With DFT (r2SCAN), we obtain for β-Y$_{2}$Si$_{2}$O$_{7}$ in #12 (biaxially strained by -0.75% in the (100) plane) a lowest optical phonon at the zone centre (negative if imaginary) of 109.5 cm⁻¹, a mean electronic relative permittivity of 3.065 and a long-wavelength refractive index (mean over directions) of 1.751. In experiments on unstrained Y2Si2O7 (phase not stated), the refractive index is 1.731 (at 589 nm, least principal value).
With rVV10, we obtain for CaThI$_{2}$Br$_{4}$ in #5 a mean electron effective mass of 1.15 m_e.